Q: What does PBEsol give for Cd₂CaSbBr₃ (P4/mmm)?
A: The formation enthalpy is -1.0 eV/atom.